DFT results

Formula	System	Theory	Remark	O 1s core-level binding energy (CLBE, from the surface's pre-adsorption vacuum level, aligned to one measured peak) [eV]	ΔEB(O 1s) relative to the substrate line [eV]
fluorinated (001) surface of monoclinic HfO2 with a bridging F coverage of 7.6 nm⁻²	O atom (bonded to H and C; donating an H bond to O) of intact adsorbed HCOOH, at a coverage of 0.95/nm²	HSE06 ΔSCF on r²SCAN+rVV10 geometries	its lab check passed, but had no case like this; one of several forms of this termination; the surface is metastable, as it has a lower form	539.35	2.87